First-principles data

With r²SCAN+rVV10, we obtain for wurtzite-structure Al0.75Sc0.25N with 6.25% cation-site occupancy by hafnium and 2.08% charge-compensating metal-site vacancies ((0001)-oriented film at +1% biaxial strain, single Al32Sc12Hf3N48 special quasirandom structure) (remark: not checked against measurements) an ε_⊥(0) relative to c at fixed strain of 9.59 and an ε_∥(0) for E ∥ c at fixed strain of 15.57.
Calculations on the Ge(GeH3)(OH)2-GeH3 + HOCl reaction in water (Ge–Ge bond oxidation, Ge cluster model) (3 additional explicit water molecules, 1 M etchant, stepwise oxidation) with PBE0-D3(BJ)/SMD//B3LYP-D4 (remark: this method missed its lab check; the change with temperature is unreliable; B3LYP-D4 and ωB97M-V disagree, so the saddle may be misplaced; ωB97M-V's barriers for Ge and SiGe are far above those from measured etch rates) yield a log₁₀(k_TST/s⁻¹) per bond (80 °C, [etchant] = 1 M) of -0.8.
With HSE, we obtain for substitutional defect (CN)_Te in an unsupported 2H-MoTe2 monolayer (remark: a lower bound, as the guest's own compounds aren't counted; not checked against measurements) a neutral-defect formation energy (molybdenum-rich, C from graphite, N from gaseous N2) of 2.16 eV and a neutral-defect formation energy (tellurium-rich, C from graphite, N from gaseous N2) of 2.66 eV.
Calculations on Cl segregated at the Σ7 (321)[-111] symmetric tilt grain boundary in fcc Ir (Γ = 1/0.83 atoms/nm²) with r²SCAN (remark: this method missed its lab check) yield an E_seg,min (from a bulk Ir substitutional site, negative if bound) of -2.24 eV.
With r²SCAN+rVV10, we obtain for polar orthorhombic Hf0.5Zr0.5O2 with Ce substituting for 9.38% of the cations (σ = 0, single SQS configuration, Zr15Hf14Ce3O64) an effective coordination number of cerium of 6.7, a mean bond length at Ce sites of 2.267 Å, an effective coordination number of hafnium of 6.8, a mean bond length at Hf sites of 2.136 Å, an effective coordination number of zirconium of 6.7 and a mean bond length at Zr sites of 2.148 Å.
With PBE0-D3(BJ)//ωB97X-D3(BJ), we obtain for the gas-phase dissociation AsFBr → AsBr + F (remark: not checked against measurements) a bond dissociation energy D_0 of 4.23 eV.
Calculations on the etch step (*Si)2(*SiH)GeH + H(g) → (*Si)(*SiH)GeH2 + *Si• (H• breaking the Ge-Si back bond, from the Ge side; Ge in place of the reacting Si atom) on Si(100)-(2×1) slab fully H-capped at the dimers, one H per dimer atom (surface unit cell of 1.18 nm²) with RPBE//r²SCAN+rVV10 (remark: not checked against measurements) yield a product energy with respect to the separated reactants of -0.72 eV.
With r²SCAN+rVV10//rev-vdW-DF2, we obtain for an adlayer of atomic C on Si/Ti-terminated C54-TiSi2(131) (axes a < b < c) (1.11 nm² cell) (remark: not checked against measurements; the surface itself rearranges; at best metastable in rev-vdW-DF2) a mean formation energy per adsorbate at 11.8 per nm², against CH4(g) and H2(g) of 2.12 eV.
Calculations on a Ga atom (with a share of the trapped electrons; neighbours O at 1.87, 1.91 and 1.92 Å; nearest metal In at 2.66 Å; 1.61 Å from the defect) at an O vacancy (charge 0; the missing O was bonded to 3 In and 1 Ga; nearest metals Ga at 1.6 Å, In at 1.8 Å, In at 2.4 Å, In at 2.7 Å and In at 3.4 Å) in non-crystalline In–Ga–Zn oxide with [In]:[Ga]:[Zn] = 3:1:1 with HSE06 on r²SCAN geometries (remark: such values missed their lab check; a learned potential made the glass) yield a ⁷¹Ga quadrupole coupling constant (C_Q) of -17.4 MHz and an electric field gradient asymmetry parameter of 0.74.
Calculations on one Pd atom on free-standing monolayer 1H-MoS2 with one S vacancy in the upper face, at 2% biaxial tension with HSE06+rVV10 on r²SCAN+rVV10 geometries (remark: the same calculation in r2SCAN+rVV10 missed its lab check) yield an E_ads at the most favorable site, referenced to the isolated atom, positive for binding of 4.30 eV, a saddle-point energy for passing through, measured from the free-atom limit of 0.39 eV, a ΔE at the most stable site, relative to an adatom on the defect-free sheet of -2.03 eV and a transition-state energy for passing through the sheet, relative to an adatom on the pristine sheet of 2.66 eV.
Calculations on a W vacancy in a stack of orthorhombic Hf0.5Zr0.5O2 between W(001) electrodes (outermost electrode layer at interface 1, site coordinated by 2 Hf + 8 W, 7.5×10¹³ cm⁻²) with LAK (remark: one site in one model; the defect moves or rebonds away from this site; only its sign was checked against measurements) yield an electron Schottky barrier shift (positive if the effective work function rises) of 0.27 eV.
Calculations on the gas-phase dissociative electron attachment e⁻ + SiHEt3 → SiEt3⁻ + H with ωB97M-V//ωB97X-D3(BJ) (remark: not checked against measurements) yield a thermochemical threshold at 0 K of 2.99 eV.